First-principles data

Zr2TiGeO8 in #47
functional: DFT-r2SCAN
average distance between Ti and its 6 nearest neighbours: 2.007 Å

magnesium zirconium titanium nitride Mg3Zr2TiN6 in #12
functional: DFT-HSE06
average distance between Ti and its 6 nearest neighbours: 2.115 Å
average distance between Zr and its 6 nearest neighbours: 2.193 Å